DFT results

compound	symmetry	case	method	magnetization M [Bohr magnetons per atom]
YMn3Ga9	C2/m	uniaxially strained by -1.5% along [001]	r²SCAN	0.66